Computed values

Task: estimate the mTASK result for rhombohedral RbAgF2 (R-3m) (remark: doubtful).
Answer: orientationally averaged effective hole mass (harmonic average) 5.114 m_0

Q: What does SOGGA11 give for trigonal CaSnSeO6 (P312)?
A: The orientationally averaged effective hole mass (harmonic average) is 4.390 m_0.